DFT results

## Cd₅HgO₆ (#12)
HSE06 + SOC results
mean electron effective mass: 0.15 electron masses

## Ga₂InTlF₈ (#164)
r2SCAN results
mean electron effective mass: 0.80 electron masses